Computed values

r2SCAN with semicore states predicts that an O atom (bonded to 1 In, 1 Ga and 2 Zn at 1.91 to 2.19 Å) in a-InGaZnO4 (cooling rate 270 K/ps) (defect-free, quenched sample 2) (remark: such values missed their lab check; a learned potential made the glass) has an oxygen-17 quadrupolar coupling C_Q of -2.38 MHz.